Simulation summary

amorphous oxide of Ga and Zn in the atomic ratio 1:5, O atom (bonded to 1 Ga and 3 Zn at 1.83 to 2.14 Å), pristine structure from quench run 3 by r2SCAN with semicore states (remark: such values missed their lab check; a learned potential made the glass) => oxygen-17 quadrupolar coupling C_Q -2.56 MHz
amorphous oxide of In and Ga in the atomic ratio 1:5, O atom (bonded to 3 Ga at 1.87 to 2.27 Å), pristine structure from quench run 7 by r2SCAN with semicore states (remark: such values missed their lab check; a learned potential made the glass) => oxygen-17 quadrupolar coupling C_Q 5.82 MHz
amorphous mixed oxide of indium, gallium and zinc in the atomic proportions 3:2:1, O atom (bonded to 2 Ga and 1 Zn; 2.97 Å from the defect) at interstitial H (charge -1; as H on metal; nearest metals Zn at 1.8 Å, In at 1.9 Å, Ga at 2.6 Å, Ga at 3.0 Å and In at 3.0 Å) by HSE06 on r2SCAN geometries (remark: such values missed their lab check; a learned potential made the glass; usually not the lowest form at this charge) => oxygen-17 quadrupolar coupling C_Q 5.78 MHz
amorphous mixed oxide of indium, gallium and zinc in the atomic proportions 2:3:1, O atom (bonded to 2 In and 1 Ga at 1.93 to 2.08 Å), pristine structure from quench run 8 by r2SCAN with semicore states (remark: such values missed their lab check; a learned potential made the glass) => oxygen-17 quadrupolar coupling C_Q -4.95 MHz
amorphous oxide of Ga and Zn in the atomic ratio 2:1, O atom (bonded to 1 Ga and 2 Zn at 1.86 to 1.93 Å), pristine structure from quench run 3 by LAK on r2SCAN geometries (remark: such values missed their lab check; a learned potential made the glass) => oxygen-17 quadrupolar coupling C_Q 3.74 MHz
amorphous mixed oxide of indium, gallium and zinc in the atomic proportions 1:2:1, O atom (bonded to 2 Ga and 2 Zn; 2.80 Å from the defect) at an O vacancy holding two H (charge 0; as two H on metals; the missing O was bonded to 2 Ga and 1 Zn; nearest metals Ga at 1.7 Å, Zn at 2.6 Å, Ga at 2.6 Å, Ga at 3.1 Å and Ga at 3.1 Å) by LAK on r2SCAN geometries (remark: such values missed their lab check; a learned potential made the glass; includes a lasting rearrangement of the glass) => oxygen-17 quadrupolar coupling C_Q 1.00 MHz
amorphous mixed oxide of indium, gallium and zinc in the atomic proportions 1:4:1, O atom (bonded to 1 In and 2 Ga; 3.23 Å from the defect) at interstitial H (charge -1; as a hydroxyl; nearest metals In at 2.4 Å, Ga at 2.5 Å, Ga at 2.7 Å, In at 2.8 Å and In at 2.8 Å) by r²SCAN (remark: such values missed their lab check; a learned potential made the glass; metals trap two of the electrons, and in HSE06 such forms are almost never as stable as charge +1; includes a lasting rearrangement of the glass) => oxygen-17 quadrupolar coupling C_Q 6.71 MHz, η_Q 0.39
amorphous mixed oxide of indium, gallium and zinc in the atomic proportions 1:3:6, O atom (bonded to 2 Ga and 1 Zn; to 1 In, 2 Ga and 1 Zn without the defect; 3.20 Å from the defect) at an O vacancy with one H 2.4 Å away (charge -1; as H on metal; the missing O was bonded to 2 In, 1 Ga and 1 Zn; the metals nearest to the vacant site are In at 1.7 Å, Ga at 1.9 Å, Zn at 2.3 Å, In at 2.6 Å and Zn at 3.4 Å) by HSE06 on r2SCAN geometries (remark: such values missed their lab check; a learned potential made the glass; it may ionize in a larger cell; metals trap two of the electrons, and in HSE06 such forms are almost never as stable as charge +1) => oxygen-17 quadrupolar coupling C_Q 4.73 MHz